DFT results

zinc-blende AlP [F-43m] by GW (G₀W₀@LDA) => calculated band gap 2.41 eV [experimental value: band gap = 2.5 eV (sphalerite, 298 K)]